DFT results

ordered Ba0.5Ca0.5TiO3 [Pmm2] / revTPSS (remark: doubtful: it includes the strain energy of another functional's geometry) / enthalpy of formation: -3.10 eV atom⁻¹
indium gallium telluride (InGa5Te6), 2D form, +2.4% equibiaxial in-plane strain / DFT-PBEsol / electron affinity (EA): 3.80 eV
sodium tin chloride (Na2SnCl6) [P4/mnc] / MACE-MPA-0 (machine-learned potential) / atomic volume: 28.7 Å^3/atom
TaNiSi [F-43m] / DFT-PBEsol / C44: 80.58 GPa / free-carrier plasma energy averaged over all directions: 4.727 eV / direction-averaged ρλ: 9.179 10⁻¹⁶ Ω m² / Voigt-Reuss-Hill Poisson ratio ν_VRH: 0.328 / longitudinal sound velocity v_l (polycrystalline): 5.531 km s⁻¹ / polycrystalline transverse sound velocity: 2.800 km s⁻¹